DFT results

Formula & Symmetry & Case & Method & Remark & Result \\
\hline
orthorhombic Hf3SiN & Cmcm & (110) face, 9.6 Å film & optB88-vdW & doubtful: it includes the strain energy of another functional's geometry & surface formation energy 2.5 J/m² \\
MoTaS4 & P-6m2 & P substituting for S (next to 3 Mo), 1 in 16 & rev-vdW-DF2 & - & DOS near EF (about ±0.4 eV) 0.485 states/eV per atom \\
Hf3NbCN2 & Imm2 & (010) surface, 6.8 Å film & PBEsol & - & vacuum work function 3.1 eV \\
TiSnS4 & Imma & (110) surface, 5.0 Å film & r2SCAN & - & calculated lowest direct band-gap energy E_dir 1.187 eV \\
Ni5As2 & C2/c & neutral Ni vacancy (11-fold site), 28-atom cell & mBEEF & - & DOS near EF (about ±0.4 eV) 0.623 states/eV per atom \\
tetragonal intermetallic SrTaIr2Al & I-4m2 & - & LDA & - & DOS near EF (about ±0.4 eV) 0.744 states/eV per atom \\
tetragonal lanthanum platinum hafnium germanide La2Pt3HfGe4 & P-4m2 & Al_Pt (4-fold site), 8.33% Al & r2SCAN & - & a 4.345 angstrom; c-axis length 10.79 angstrom; average bond length at the dopant site (4 nearest neighbors) 2.712 angstrom; relative change in mean atomic volume 0.550 % \\
tetragonal intermetallic V2W & I4/mmm & - & r2SCAN & - & a 3.049 angstrom; c-axis length 9.083 angstrom \\